Simulation summary

r2SCAN+rVV10 predicts that NbSeI (space group R3m, rhombohedral) (remark: the magnetic order is undecided) has a largest atomic moment of 0.44 μB, a magnetisation of 0.07 T and a lead of parallel spins over the best other order of 0.0 meV per magnetic atom. r2SCAN+rVV10 gives LuOI (space group P4/nmm, tetragonal) a shear modulus of 26 GPa and a Young's modulus of 65 GPa.